First-principles data

theta-Al₂O₃, chromium-on-aluminum substitution (6-fold site), 1 out of 12 / hybrid DFT (HSE06) (remark: doubtful: differences from other cells or methods may come from unequal k-meshes, smearings or other settings) / largest on-site spin moment 2.595 μ_B